Computed values

Compound; Symmetry; Case; Functional; Volume [Å³/atom]
rhombohedral ordered Sn0.5Ge0.5; R-3m, No. 166; at 1 GPa; MS0; 28.4